DFT results

We ran r2SCAN on Ca3Pt2Ge3 (Cmcm) and found that its compression modulus is 76 GPa.
We ran r2SCAN on ordered MgSe0.5S0.5 (R-3m) and found that its compression modulus is 74 GPa.
We ran r2SCAN on GdKNaO5Ta (P4/nmm) and found that its compression modulus is 87 GPa.
When C4SiTi6 (P63/mmc) is calculated with r2SCAN, the compression modulus is 180 GPa.